{"compound": "TaFePd14", "space_group": "P4/mmm", "system": "Pt substituting for Pd (site 4 of 5), 1 in 28", "method": "HSE06", "density of states within about 0.4 eV of the Fermi energy [states/eV per atom]": 0.521, "spin polarisation near the Fermi level [%]": -29.91, "net spin magnetization integrated over the cell [μ_B]": 10.47, "maximum site-projected spin moment [μ_B]": 3.856}
{"compound": "rhombohedral Pd12Y4PS15", "space_group": "R32, No. 155", "method": "HSEsol", "density of states within about 0.4 eV of the Fermi energy [states/eV per atom]": 0.235}
{"compound": "cubic CdCu4Yb", "space_group": "F-43m, No. 216", "method": "r2SCAN+SOC", "remark": "doubtful: the average over energy may be far from the value at the Fermi level itself, and can even change the other way", "density of states within about 0.4 eV of the Fermi energy [states/eV per atom]": 1.733}
{"compound": "Ti2MnFe", "space_group": "Fm-3m", "method": "PBEsol", "density of states within about 0.4 eV of the Fermi energy [states/eV per atom]": 0.840, "spin polarisation near the Fermi level [%]": -22.32, "maximum site-projected spin moment [μ_B]": 0.390}
{"compound": "monoclinic WTa6C7", "space_group": "C2/m, No. 12", "system": "neutral W monovacancy, 56-atom cell", "method": "r²SCAN", "density of states within about 0.4 eV of the Fermi energy [states/eV per atom]": 0.291}
{"compound": "monoclinic PdMg11Ca", "space_group": "C2/m, No. 12", "system": "neutral Pd monovacancy, 52-atom cell", "method": "r2SCAN+rVV10", "density of states within about 0.4 eV of the Fermi energy [states/eV per atom]": 0.457}
{"compound": "BaNiRuGe2", "space_group": "I-4m2", "method": "PBEsol", "density of states within about 0.4 eV of the Fermi energy [states/eV per atom]": 0.400}
{"compound": "orthorhombic VMoSe4", "space_group": "Pmma, No. 51", "system": "substitutional Cl on the Se site (next to 1 Mo and 2 V), 1 in 16", "method": "LDA", "density of states within about 0.4 eV of the Fermi energy [states/eV per atom]": 0.527, "net spin magnetization integrated over the cell [μ_B]": 0.006, "maximum site-projected spin moment [μ_B]": 0.002}